r2SCAN meta-GGA gives Hf₂CuAu (space group P4mm, no. 99) a field gradient Vzz (Au) of -13.9 ×10²¹ V/m² and a field gradient's asymmetry (Au) of 0.00.

r²SCAN + SOC predicts that CaY2S4 (space group Pnma) has a undoped Seebeck coefficient with scattering by density of states (900 K) of -900 μV/K.

r2SCAN meta-GGA gives the 193Ir Mössbauer spectrum of Ni2RuIr (space group Cm) a quadrupole splitting (Ir) of -1.36 mm/s, a field gradient Vzz (Ir) of -8.56 ×10²¹ V/m² and a field gradient's asymmetry (Ir) of 0.42.

r²SCAN + SOC predicts that electrons in W3MoSe6S2 (space group P3m1) (remark: The undoped crystal's own electrons and holes change the coefficient by 10 μV/K or more up to 10¹⁸ per cm³ at 600 K and up to 10¹⁹ at 900 K, and the second set's often at heavier doping and lower temperature too. Those values hang on the gap, and on giving electrons and holes the same relaxation time. r2SCAN usually makes a gap too narrow. HSE06 gives these bands a gap of 0.78 eV) has a highest power factor over relaxation time (300 K) of 4.3 ×10¹⁰ W/(m K² s), a highest power factor over relaxation time (600 K) of 12 ×10¹⁰ W/(m K² s) and a highest power factor over relaxation time (900 K) of 19 ×10¹⁰ W/(m K² s).

r²SCAN with HSE06 band edges predicts that antisite Li on the Nb sublattice (Li_Nb) in ilmenite-type lithium niobate (space group R3̄, no. 148) (defect formation energy minimized over growth conditions) (remark: further charges may be stable) has a formation energy with Fermi level at valence band top (charge +4) of 0.53 eV, a formation energy with Fermi level at valence band top (charge +3) of 1.21 eV, a formation energy with Fermi level at valence band top (charge +2) of 2.44 eV, a formation energy with Fermi level at valence band top (charge +1) of 3.86 eV, a formation energy with Fermi level at valence band top (charge 0) of 6.09 eV and a formation energy with Fermi level at valence band top (charge -1) of 8.19 eV.

r2SCAN meta-GGA gives HfCuAu (space group P4/mmm, no. 123) a field gradient Vzz (Cu) of -0.05 ×10²¹ V/m², a quadrupole coupling size (Cu) of 0.249 MHz, a highest NQR line (Cu) of 0.125 MHz, a field gradient Vzz (Au) of 2.61 ×10²¹ V/m² and a field gradient's asymmetry (Au) of 0.00.

r2SCAN meta-GGA predicts that recoil-free γ-ray resonance absorption by gold-197 in V₂AuSn (space group I4/mmm, no. 139) has a quadrupole splitting (Au) of -2.44 mm/s, a field gradient Vzz (Au) of -23.0 ×10²¹ V/m² and a field gradient's asymmetry (Au) of 0.00.

r2SCAN meta-GGA predicts that Be₂GeSiN₄ (space group I4̄, no. 82) has a refractive indices for light polarised (across c) of 2.141 and a refractive indices for light polarised (along c) of 2.158.